rev-vdW-DF2 predicts that NO/RuAl(100) (Al-terminated) has a ZPE change on adsorption of 0.04 eV, a q_Bader(ads) of -2.38 e, an adsorption-induced work function change at a coverage of one adsorbate per 1.07 nm² of 0.41 eV and an ω_max of the adsorbate (harmonic) of 627 cm⁻¹.
rev-vdW-DF2 predicts that CH₃C(CH₂)NH₂/Co(0001) has a ZPE change on adsorption of 0.01 eV, a q_Bader(ads) of -0.30 e, an adsorption-induced work function change at a coverage of one adsorbate per 0.85 nm² of -1.36 eV and an ω_max of the adsorbate (harmonic) of 3397 cm⁻¹.
rev-vdW-DF2 predicts that RuCl₂(CO)₃/RuSi(110) (CsCl-type, Ru/Si-terminated) has a ZPE change on adsorption of -0.03 eV, a q_Bader(ads) of -0.99 e, an adsorption-induced work function change at a coverage of one adsorbate per 0.97 nm² of 0.49 eV and an ω_max of the adsorbate (harmonic) of 2053 cm⁻¹.
rev-vdW-DF2 predicts that SiI₃OC(CH₃)(CHC(CH₃)(O))* on Si-terminated IrSi(011) (b < a < c setting) (remark: a lower, chelated state may have been missed) has a ZPE change on adsorption of -0.01 eV, a q_Bader(ads) of -1.22 e, an adsorption-induced work function change at a coverage of one adsorbate per 1.57 nm² of -0.42 eV and an ω_max of the adsorbate (harmonic) of 3084 cm⁻¹.
rev-vdW-DF2 predicts that F adatom on Rh(111) has a ZPE change on adsorption of 0.03 eV, a q_Bader(ads) of -0.61 e, an adsorption-induced work function change at a coverage of one adsorbate per 1.01 nm² of 0.17 eV and an ω_max of the adsorbate (harmonic) of 325 cm⁻¹.
rev-vdW-DF2 predicts that N₂O/Ir(111) has a ZPE change on adsorption of -0.02 eV, a q_Bader(ads) of -0.64 e, an adsorption-induced work function change at a coverage of one adsorbate per 1.03 nm² of 0.33 eV and an ω_max of the adsorbate (harmonic) of 1536 cm⁻¹.
rev-vdW-DF2 predicts that CH₃CH(CH₃)CH(CH₃)CH₃/Ru(101̄5) has a ZPE change on adsorption of -0.05 eV, a q_Bader(ads) of 0.00 e, an adsorption-induced work function change at a coverage of one adsorbate per 1.35 nm² of -0.65 eV and an ω_max of the adsorbate (harmonic) of 3012 cm⁻¹.
rev-vdW-DF2 gives HF adsorbed on the Al-terminated (110) surface of γ-TiAl (remark: some starts fell apart, so it may be short-lived) a ZPE change on adsorption of 0.02 eV, a q_Bader(ads) of -0.12 e, an adsorption-induced work function change at a coverage of one adsorbate per 1.37 nm² of 0.40 eV and an ω_max of the adsorbate (harmonic) of 3505 cm⁻¹.